Computed values

With PBEsol, we obtain for wurtzite AlN co-doped with Be (8.33% of cation sites) and Si (8.33% of cation sites) (zero stress, single Al40Be4Si4N48 SQS, monodomain state) (remark: the same calculation in r2SCAN+rVV10 missed its lab check) a piezoelectric strain coefficient d33 of 5.8 pm/V, a piezoelectric strain coefficient d31 of -2.4 pm/V, a piezoelectric strain coefficient d15 of -2.6 pm/V and an effective piezoelectric coefficient d33,f of a clamped film along c of 4.36 pm/V. With r²SCAN, we obtain for wurtzite Al0.75Sc0.25N with Hf on 6.25% of the cation sites and compensating vacancies on 2.08% of the cation sites (stress-free, one quasi-random Al32Sc12Hf3N48 cell, single domain) (remark: the same calculation in r2SCAN+rVV10 missed its lab check) a piezoelectric strain coefficient d33 of 20.0 pm/V, a piezoelectric strain coefficient d31 of -6.9 pm/V, a piezoelectric strain coefficient d15 of -1.9 pm/V and an effective piezoelectric coefficient d33,f of a clamped film along c of 12.17 pm/V.